ordered InSe0.75S0.25 (P3m1)
functional: r²SCAN+D4
hole eff. mass (directional harmonic avg.): 0.217 m_0

KYSn2O6 (Amm2), P = 2.5 GPa
functional: r²SCAN
cell volume per atom: 13.0 Å³ per atom